Computed values

Compound; Symmetry; System; Method; Remark; Result
Si-I; -; substitutional Sn impurity, defect charge of 0; r2SCAN; "such values missed their lab check; one k-point can split like atoms by about 0.3 eV; the frozen core may make Si's shifts 10 to 20% too large"; "mean initial-state Si 2p binding energy shift of 4 atoms at 2.5 Å from the defect centre, relative to the pristine crystal -0.10 eV; mean initial-state Si 2p binding energy shift of 11 atoms at 3.9 Å from the defect centre, relative to the pristine crystal -0.01 eV; mean initial-state Si 2p binding energy shift of 4 atoms at 4.5 Å from the defect centre, relative to the pristine crystal 0.03 eV"
4H-SiC; P6₃mc; H in an interstitial position neighboring O in an interstitial position, 4H structure, net charge -1; r2SCAN; "such values missed their lab check; the frozen core may make Si's shifts 10 to 20% too large"; "initial-state Si 2p core-level shift ΔEB with respect to the perfect crystal for the atom at 0.2 Å from the defect centre -0.92 eV; mean initial-state Si 2p binding energy shift of 2 atoms at 2.7 Å from the defect centre, relative to the pristine crystal -0.56 eV; mean initial-state Si 2p binding energy shift of 2 atoms at 2.8 Å from the defect centre, relative to the pristine crystal -0.44 eV; initial-state Si 2p core-level shift ΔEB with respect to the perfect crystal for the atom at 2.9 Å from the defect centre -0.25 eV; mean initial-state Si 2p binding energy shift of 2 atoms at 3.6 Å from the defect centre, relative to the pristine crystal -0.46 eV; initial-state Si 2p core-level shift ΔEB with respect to the perfect crystal for the atom at 3.8 Å from the defect centre -0.30 eV"
α-quartz SiO2; P3221; Ge on Si's site next to a vacancy of Si, charge 0; r2SCAN; "such values missed their lab check; the frozen core may make Si's shifts 10 to 20% too large"; "initial-state Si 2p core-level shift ΔEB with respect to the perfect crystal for the atom at 2.5 Å from the defect centre 0.38 eV; initial-state Si 2p core-level shift ΔEB with respect to the perfect crystal for the atom at 3.7 Å from the defect centre 0.26 eV; initial-state Si 2p core-level shift ΔEB with respect to the perfect crystal for the atom at 3.8 Å from the defect centre 0.22 eV; initial-state Si 2p core-level shift ΔEB with respect to the perfect crystal for the atom at 4.4 Å from the defect centre -0.28 eV; initial-state Si 2p core-level shift ΔEB with respect to the perfect crystal for the atom at 4.6 Å from the defect centre 0.37 eV; initial-state Si 2p core-level shift ΔEB with respect to the perfect crystal for the atom at 5.2 Å from the defect centre 0.38 eV"
β-Si3N4; P63/m; Nb on Si's site, charge +1; r2SCAN; "such values missed their lab check; the frozen core may make Si's shifts 10 to 20% too large"; "initial-state ΔEB(Si 2p) w.r.t. perfect crystal (avg. of 2 atoms at r = 3.0 Å from defect center, lower-valued of 2 site types at this r) 0.49 eV; initial-state chemical shift of the silicon 2p binding energy, referenced to the perfect lattice, for the atom with the higher value of 2 distinct kinds lying 3.0 Å from the centre of the defect 0.63 eV; mean initial-state Si 2p binding energy shift of 2 atoms at 3.1 Å from the defect centre, relative to the pristine crystal 0.59 eV; Si 2p binding energy shift from the defect-free crystal in the initial-state approximation, for one atom 3.2 Å from the defect centre (lower value of 2 site types at this distance) 0.46 eV; average initial-state Si 2p core-level shift (CLS, binding-energy scale) from pristine bulk for 2 atoms in the shell 3.2 Å from the defect center, higher in value of the shell's 2 environments 0.59 eV"